Within SG4, Ba$_{2}$BN$_{2}$I in R$\bar{3}$m, rhombohedral is found to have an atomic volume of 26.2 Å3/atom.

Within GGA-PBEsol, Hg$_{4}$SSe$_{2}$Te in P$\bar{4}$m2, tetragonal (constrained to the Cd$_{4}$SSe$_{2}$Te lattice) (remark: without LO-TO splitting) is found to have a top zone-centre optical mode of 232 cm⁻¹.

Within GGA-PBEsol, RhKF$_{6}$ in R$\bar{3}$, rhombohedral (under 20 GPa) is found to have a magnetization M of 0.25 μB per atom.

Within GW (G0W0 from r2SCAN), Sb4Se4BrCl3 in P3m1 (-2.4% uniaxial strain along [1-100]) is found to have a calculated electronic band gap of 1.63 eV.

RhMo$_{3}$ in Pm$\bar{3}$n, cubic (constrained to the Nb$_{3}$Rh lattice) was studied in r²SCAN, where its calculated electronic band gap equals 0.00 eV.

Within AM05, LaPd4Zn in Cmmm (-1.5% biaxial strain in the (100) plane) is found to have an electronic density of states near the Fermi level (within about 0.2 eV) of 0.372 states/eV per atom.

HgAg$_{2}$GeS$_{2}$Te$_{2}$ in C2, monoclinic ([010] axis strained uniaxially by -1.5%) was studied in MACE-MPA-0 (machine-learned potential), where its atomic volume equals 28.2 Å3/atom.

Within GGA-PBEsol, MgScRbBr$_{6}$ in P312, trigonal is found to have an ε(0) of 6.8.